DFT results

Compound  Symmetry  System  Method  Result
Ta₁₅HfO₃₅  Amm2, no. 38  wavelength: 633, thickness: 10  r²SCAN  redness a* 30; yellowness b* 11; chroma C* 32; share of sunlight that a flat surface absorbs 56 %; transmittance of daylight through a film 10 nm thick 88 %; width of the hyperbolic range of photon energy 1.34 eV
RbW4S8  P-1  wavelength: 633, thickness: 10  r2SCAN+rVV10  redness a* -3; yellowness b* -3; chroma C* 4; share of sunlight that a flat surface absorbs 73 %; transmittance of daylight through a film 10 nm thick 67 %; width of the hyperbolic range of photon energy 0.31 eV
LiCaHg  P-6m2  wavelength: 633, thickness: 10  PBEsol  redness a* -1; yellowness b* 7; chroma C* 7; share of sunlight that a flat surface absorbs 22 %; transmittance of daylight through a film 10 nm thick 58 %; width of the hyperbolic range of photon energy 0.00 eV
OsAgO₃  Fd3̄m, no. 227  wavelength: 555, thickness: 200  PBEsol  redness a* -9; yellowness b* 4; chroma C* 10; share of sunlight that a flat surface absorbs 45 %; transmittance of daylight through a film 200 nm thick 0.0 %; width of the hyperbolic range of photon energy 0.00 eV
Ta₄In₉F₂₄  P1̄, no. 2  wavelength: 633, thickness: 10  r2SCAN+rVV10  redness a* -2; yellowness b* 2; chroma C* 3; share of sunlight that a flat surface absorbs 60 %; transmittance of daylight through a film 10 nm thick 55 %; width of the hyperbolic range of photon energy 0.12 eV
BiLiSb  F4̄3m, no. 216  wavelength: 250, thickness: 10  r²SCAN  redness a* 0.00; yellowness b* 1; chroma C* 1; share of sunlight that a flat surface absorbs 4 %; share of daylight that a film 10 nm thick passes 32 %; width of the hyperbolic range of photon energy 0.00 eV
YCBr  C2/m  wavelength: 633, thickness: 10  PBEsol  redness a* 15; yellowness b* 7; chroma C* 16; share of sunlight that a flat surface absorbs 55 %; transmittance of daylight through a film 10 nm thick 90 %; width of the hyperbolic range of photon energy 1.93 eV
Y3CuC4  Immm  wavelength: 633, thickness: 10  PBE  redness a* 6; yellowness b* 3; chroma C* 7; share of sunlight that a flat surface absorbs 54 %; share of daylight that a film 10 nm thick passes 46 %; width of the hyperbolic range of photon energy 0.00 eV
ordered HgTaSe₀.₅S₁.₅  Pc, no. 7  wavelength: 1016, thickness: 10  r2SCAN+rVV10  redness a* 3; yellowness b* -8; chroma C* 9; share of sunlight that a flat surface absorbs 62 %; transmittance of daylight through a film 10 nm thick 68 %; width of the hyperbolic range of photon energy 0.54 eV
Dy5ZrS8  Immm  wavelength: 555, thickness: 200  PBEsol  redness a* -1; yellowness b* -21; chroma C* 21; share of sunlight that a flat surface absorbs 62 %; transmittance of daylight through a film 200 nm thick 17 %; width of the hyperbolic range of photon energy 0.00 eV
NaSb  P4/mmm, no. 123  wavelength: 288, thickness: 10  r²SCAN  redness a* 0.00; yellowness b* -1; chroma C* 1; share of sunlight that a flat surface absorbs 28 %; transmittance of daylight through a film 10 nm thick 75 %; width of the hyperbolic range of photon energy 2.47 eV
Bi₂Ir₂Cs  I4/mmm, no. 139  wavelength: 633, thickness: 10  r²SCAN  redness a* -4; yellowness b* 6; chroma C* 7; share of sunlight that a flat surface absorbs 62 %; transmittance of daylight through a film 10 nm thick 34 %; width of the hyperbolic range of photon energy 0.00 eV
TaCdS₂  P6₃/mmc, no. 194  wavelength: 633, thickness: 200  PBEsol  redness a* -2; yellowness b* -7; chroma C* 8; share of sunlight that a flat surface absorbs 55 %; transmittance of daylight through a film 200 nm thick 1 %; width of the hyperbolic range of photon energy 0.20 eV
Cu₂Li₃P₂  P4̄m2, no. 115  wavelength: 633, thickness: 10  PBEsol  redness a* -4; yellowness b* -26; chroma C* 26; share of sunlight that a flat surface absorbs 51 %; transmittance of daylight through a film 10 nm thick 88 %; width of the hyperbolic range of photon energy 0.00 eV
SeI₂Br  Imm2, no. 44  wavelength: 633, thickness: 10  r²SCAN  redness a* 3; yellowness b* 0.00; chroma C* 3; share of sunlight that a flat surface absorbs 62 %; transmittance of daylight through a film 10 nm thick 83 %; width of the hyperbolic range of photon energy 1.82 eV
Cu₂LaSrO₆  Fm3̄m, no. 225  wavelength: 633, thickness: 10  r²SCAN  redness a* 0.00; yellowness b* -1; chroma C* 1; share of sunlight that a flat surface absorbs 39 %; transmittance of daylight through a film 10 nm thick 50 %; width of the hyperbolic range of photon energy 0.00 eV